Calculated properties

LaCoSb₂ (101) surface (P4/nmm, tetragonal), 8.0 Å thick layer
functional: HSE03
density of states within about 0.2 eV of the Fermi energy: 0.217 states/eV per atom
degree of spin polarisation around EF: 14.31 %
maximum local spin moment: 1.845 μ_B

BaAuGe₂ (100) surface (Cmcm, orthorhombic), 11.8 Å thick layer
functional: r2SCAN
density of states within about 0.2 eV of the Fermi energy: 0.500 states/eV per atom